## cubic gallium monophosphide, Au_Ga center, charge +1, spin 3/2, about Td symmetry, nucleus: P with 3 Ga at 2.36 to 2.37 Å and 1 Au at 2.42 Å, 2.42 Å from the atom with the most spin, mean of 4 alike
HSE06 results
remark: the ground state is unsure; the isotropic part lacks core polarization
weakest principal phosphorus-31 hyperfine coupling: 11.0 MHz
intermediate-magnitude principal value of the ³¹P hyperfine tensor: 11.0 MHz
strongest principal phosphorus-31 hyperfine coupling: 112 MHz